DFT results

formula; space group; case; theory; remark; result
B4 zinc(II) oxide; -; oxygen-site arsenic (As_O), μ_tot(q = +5) = 0 μB, μ_tot(q = +4) = 1 μB, q = +5 in a metastable atomic configuration; r2SCAN; "it has rearranged away from the named sites; one charge is never the lowest (negative U); the same atoms are lower as another defect; an unsure charge correction; one vibration describes it poorly; such values missed their lab check"; "effective phonon energy at charge +5, +5/+4 configuration coordinate 35 meV; effective phonon energy at charge +4, +5/+4 configuration coordinate 17 meV"
α-quartz silicon dioxide; P3_221, No. 154; pair made of silicon-site aluminum and silicon-site zirconium (Al_Si–Zr_Si), μ_tot(q = +1) = 2 μB, μ_tot(q = 0) = 1 μB, q = 0 in a metastable atomic configuration; HISS; "it has rearranged away from the named sites; the same atoms are lower as another defect; one vibration describes it poorly; such values missed their lab check"; "effective phonon energy at charge +1, +1/0 configuration coordinate 32 meV; Huang-Rhys parameter for charge state 0, from the relaxed geometry of charge state +1 73; effective phonon energy at charge 0, +1/0 configuration coordinate 33 meV"
m-zirconium oxide; -; zirconium-site barium (Ba_Zr), overall spin moment 1 μB when the defect charge is +1, 0 μB when it is 0; r2SCAN; "the same atoms are lower as another defect; such values missed their lab check"; "effective phonon energy at charge +1, +1/0 configuration coordinate 30 meV; structural relaxation energy of the q = 0 state from the atomic positions of the q = +1 state 1.22 eV; Huang-Rhys parameter for charge state 0, from the relaxed geometry of charge state +1 29; effective phonon energy at charge 0, +1/0 configuration coordinate 37 meV; full width at half maximum of the emission band at 0 K for electron capture at charge +1 0.61 eV"
alpha-aluminium oxide; -; aluminum-site platinum (Pt_Al), overall spin moment 1 μB when the defect charge is +2, 0 μB when it is +1; r2SCAN; "one charge would lose its carrier to a band; such values missed their lab check"; "effective phonon energy at charge +2, +2/+1 configuration coordinate 59 meV; structural relaxation energy of the q = +1 state from the atomic positions of the q = +2 state 0.72 eV; Huang-Rhys parameter for charge state +1, from the relaxed geometry of charge state +2 8.2; effective phonon energy at charge +1, +2/+1 configuration coordinate 72 meV; full width at half maximum of the emission band at 0 K for electron capture at charge +2 0.63 eV"
bixbyite indium sesquioxide; Ia-3, No. 206; pair made of indium-site magnesium and a vacancy on the indium sublattice (Mg_In–V_In), 6-fold O-coordinated In site (mean distance 2.18 Å) and 6-fold O-coordinated In site (mean distance 2.19 Å), total magnetic moment 4 μB for q = +2 and 3 μB for q = +1; r2SCAN; "the same atoms are lower as another defect; one charge would lose its carrier to a band; such values missed their lab check"; "effective phonon energy at charge +2, +2/+1 configuration coordinate 17 meV; structural relaxation energy of the q = +1 state from the atomic positions of the q = +2 state 0.43 eV; Huang-Rhys parameter for charge state +1, from the relaxed geometry of charge state +2 12; effective phonon energy at charge +1, +2/+1 configuration coordinate 22 meV; full width at half maximum of the emission band at 0 K for electron capture at charge +2 0.34 eV"
rhombohedral perovskite lanthanum aluminum oxide; -; aluminum-site scandium (Sc_Al), overall spin moment 1 μB when the defect charge is +1, 0 μB when it is 0; DD-r2SCAN; such values missed their lab check; "effective phonon energy at charge +1, +1/0 configuration coordinate 30 meV; structural relaxation energy of the q = 0 state from the atomic positions of the q = +1 state 1.31 eV; Huang-Rhys parameter for charge state 0, from the relaxed geometry of charge state +1 32; effective phonon energy at charge 0, +1/0 configuration coordinate 36 meV; full width at half maximum of the emission band at 0 K for electron capture at charge +1 0.60 eV"
anatase titania; I4_1/amd, No. 141; titanium-site aluminum (Al_Ti), overall spin moment 1 μB when the defect charge is 0, 0 μB when it is -1; r2SCAN; "the same atoms are lower as another defect; such values missed their lab check"; "effective phonon energy at charge 0, 0/-1 configuration coordinate 35 meV; structural relaxation energy of the q = -1 state from the atomic positions of the q = 0 state 1.18 eV; Huang-Rhys parameter for charge state -1, from the relaxed geometry of charge state 0 21; effective phonon energy at charge -1, 0/-1 configuration coordinate 51 meV; full width at half maximum of the emission band at 0 K for electron capture at charge 0 0.64 eV"
c-boron nitride; -; nitrogen-site carbon (C_N), overall spin moment 1 μB when the defect charge is 0, 0 μB when it is -1; DD-r2SCAN; such values missed their lab check; "effective phonon energy at charge 0, 0/-1 configuration coordinate 109 meV; structural relaxation energy of the q = -1 state from the atomic positions of the q = 0 state 1.04 eV; Huang-Rhys parameter for charge state -1, from the relaxed geometry of charge state 0 7.2; effective phonon energy at charge -1, 0/-1 configuration coordinate 143 meV; full width at half maximum of the emission band at 0 K for electron capture at charge 0 0.90 eV"
zinc-blende gallium(III) arsenide; F-43m, No. 216; pair made of arsenic-site sulfur and a vacancy on the arsenic sublattice (S_As–V_As), overall spin moment 1 μB when the defect charge is +1, 0 μB when it is 0; DD-r2SCAN; "one charge is never the lowest (negative U); one vibration describes it poorly; such values missed their lab check"; "effective phonon energy at charge +1, +1/0 configuration coordinate 9 meV; Huang-Rhys parameter for charge state 0, from the relaxed geometry of charge state +1 32; effective phonon energy at charge 0, +1/0 configuration coordinate 10 meV; full width at half maximum of the emission band at 0 K for electron capture at charge +1 0.06 eV"
polar orthorhombic hafnium dioxide; Pca2_1, No. 29; hafnium-site magnesium (Mg_Hf), overall spin moment 1 μB when the defect charge is -1, 0 μB when it is -2; HSE06; "one charge is never the lowest (negative U); such values missed their lab check"; "effective phonon energy at charge -1, -1/-2 configuration coordinate 29 meV; structural relaxation energy of the q = -2 state from the atomic positions of the q = -1 state 1.42 eV; Huang-Rhys parameter for charge state -2, from the relaxed geometry of charge state -1 37; effective phonon energy at charge -2, -1/-2 configuration coordinate 34 meV; full width at half maximum of the emission band at 0 K for electron capture at charge -1 0.57 eV"
InGaZnO4; P2/m; Ga on Zn's site next to interstitial O, with its cations ordered, net spin 0 μB at charge +1 and 1 μB at charge 0, in a metastable form at charge +1; r2SCAN; "one charge is never the lowest (negative U); the pair isn't bound at some charges; one vibration describes it poorly; such values missed their lab check"; "effective phonon energy at charge +1, +1/0 configuration coordinate 33 meV; effective phonon energy at charge 0, +1/0 configuration coordinate 31 meV"